According to r2SCAN ΔSCF on r2SCAN+rVV10 geometries, a surface Cu atom (bonded to 9 Cu, and to Br of the adsorbate; level with the adsorbate-free surface's top heavy atom; one of 4 alike) beside intact adsorbed ZrBr4 on adsorbate-free Cu (111) facet (at a coverage of 1.14/nm²) (remark: its lab check passed, but had no case like this) has a Cu 2p3/2 core-level binding energy (CLBE, Fermi-level reference, aligned to one measured peak) of 932.63 eV, an EB(Cu 2p3/2) − EB(substrate Cu 2p3/2) of -0.17 eV, an initial-state contribution to the Cu 2p3/2 core-level shift relative to the substrate peak of -0.34 eV and a Cu 2p3/2 XPS shift due to final-state effects, measured from the substrate's own peak of 0.17 eV.